Zr2TaTiSi4 (#6), SL with (m, n) = (2, 2) by PBEsol → average bond length from Ti to its 7 closest atoms 2.631 Å, average bond length from Ta to its 7 closest atoms 2.662 Å